Calculated properties

r2SCAN+rVV10 gives RuBr3 (C2/m) an average Ru-site bond length (6 nearest neighbors) of 2.503 Å.
PBEsol predicts that C1 N2 Ru2 Ti1 (Cm) has an average Ru-site bond length (6 nearest neighbors) of 2.189 Å.